DFT results

Task: estimate the r²SCAN result for a neutral palladium antisite on the iridium site (Pd<sub>Ir</sub>) in Y<sub>3</sub>Ir<sub>2</sub>Pd (#65) (24 atoms per supercell, pure elements as reference).
Answer: ΔE<sub>f</sub> -0.13 eV

Task: estimate the r²SCAN result for a silver atom occupying a chromium lattice site (Ag<sub>Cr</sub>) in L12 CrPt<sub>3</sub> (#221) (on 1 of 8 sublattice sites).
Answer: near-Fermi-level density of states (DOS, window half-width ≈ 0.4 eV) 1.081 states/eV per atom, spin polarization ratio near the Fermi energy 43.45 % and highest spin magnetic moment among all atomic sites 3.191 Bohr magnetons

Q: What does r²SCAN give for La3Ag2 (Fmmm)?
A: The Debye temperature from elastic constants is 170.5 K.

Q: What does r²SCAN give for Ba<sub>2</sub>SrS<sub>3</sub> (#164)?
A: The a is 4.449 Å and the c-axis lattice parameter is 10.93 Å.